| Compound | Symmetry | Case | Theory | Remark | E_vac − E_CBM [eV] | measured |
|---|---|---|---|---|---|---|
| BaYNO (100) surface | Pca21 | 3.6-Å-thick slab | HISS | - | 1.23 | - |
| Ac2SiBr2 | P-3m1 | isolated sheet, 2-layer-thick film | r²SCAN+D3(BJ) | - | 4.05 | - |
| ordered MgS0.5Se0.5 (110) surface | I-42d | 8.2-Å-thick slab | HISS | - | 2.87 | - |
| CsK2Sb | Fm-3m | (110) surface, 9.1 Å film | DFT-r2SCAN | - | 2.19 | CsK2Sb (cubic, Fm-3m): electron affinity = 1.1 eV (p-type photocathode) |
| K2HgCl4 (010) surface | C2/m | 10.4-Å-thick slab | r²SCAN+D4 | - | 4.14 | - |
| MgSbSe2Br | - | (110)-oriented film, around 11 Å in thickness, indices relative to the ordered structure's axes | HISS+SOC | - | 3.99 | - |
| La2PbI2 | R-3m | sheet, 2 layers | DFT (LDA) | - | 4.31 | - |
| BaSrCdPBi (010) surface | Cmc21 | 17.0-Å-thick slab | HISS | - | 2.00 | - |
| MnO2 (001) surface | Fd-3m | 8.0-Å-thick slab | r²SCAN+rVV10 | not the ground state | 5.43 | MnO2 (β, P42/mnm): electron affinity = 5.29 eV (pyrolytic, high vacuum after heat treatment) |
| Ta2SnO6 (110) surface | C2/m | 14.1-Å-thick slab | DFT-HSE06 | - | 2.41 | - |
| chalcopyrite CuGaTe2 (110) surface | - | 6.4-Å-thick slab | DFT-PBEsol | - | 4.72 | - |
| Ca2NbN3 | C2/c | (110) surface, 10.8 Å film | DFT-HSE06 | - | 1.10 | - |
| Mg2PbS3 (11-20) surface | P-3m1 | 3.8-Å-thick slab | DFT-PBEsol | - | 2.95 | - |
| CuIn2Se3Cl (010) surface | Cm | 8.2-Å-thick slab | DFT-PBEsol | - | 4.57 | - |
| ScSiSe3 | R-3 | sheet, 2 layers | DFT-r2SCAN | - | 4.87 | - |
| Ca2GeP2 (100) surface | Cmc21 | 7.6-Å-thick slab | DFT-PBEsol | - | 2.72 | - |
| Sr2VN3 (001) surface | C2/c | 12.2-Å-thick slab | DFT-PBEsol | - | 2.29 | - |
| CrS2 | R3m | isolated sheet, 3-layer-thick film | rVV10 | doubtful | 5.25 | - |
| ordered In0.75Al0.25Sb (11-20) surface | P3m1 | 4.5-Å-thick slab | DFT-HSE06 | - | 3.48 | - |
| Mg2C3 (010) surface | C2/m | 11.6-Å-thick slab | DFT-PBEsol | - | 2.56 | - |
| Tl3ClBr2 (100) surface | Immm | 11.5-Å-thick slab | DFT-PBEsol | - | 3.39 | - |
| As2Se3 | - | point defect S_Se (3-fold site) in a sheet, 1 of 27 replaced | r²SCAN+D3(BJ)-ATM | - | 4.50 | - |
| ScIn3GaN5 (100) surface | Imm2 | 6.9-Å-thick slab | r²SCAN+D3(BJ)-ATM | doubtful: the cells may differ in a second way, such as a distortion that only some of them made, so their differences needn't come from the stated change | 4.30 | - |
| Hf3TiS2Se6 | C2 | sheet, 2 layers | rev-vdW-DF2 | doubtful: the cells may differ in a second way, such as a distortion that only some of them made, so their differences needn't come from the stated change | 5.44 | - |
| Na2PtI6 | R-3 | isolated sheet, 1-layer | HLE17 | - | 6.33 | - |
| CoSb2O3Br2 | P-1 | isolated sheet, 1-layer | HISS | not the ground state | 3.31 | - |
| K3Cl2I (11-20) surface | P-3m1 | 6.9-Å-thick slab | DFT-r2SCAN | - | 1.22 | - |
| CsAgCdTe2 (100) surface | I-4m2 | 4.6-Å-thick slab | DFT-PBEsol | - | 3.18 | - |
| HgBr2 | P-3m1 | isolated sheet, 1-layer | DFT (LDA) | - | 5.09 | - |
| Mg3SSe2 (010) surface | Cc | 6.2-Å-thick slab | N12-SX | - | 2.58 | - |
| Ge3Se2Te | P21/m | (010) surface, 6.1 Å film | HISS | - | 4.26 | - |
| CuRuBr6 | C2/m | isolated sheet, 1-layer | r²SCAN+D3(BJ) | - | 6.05 | - |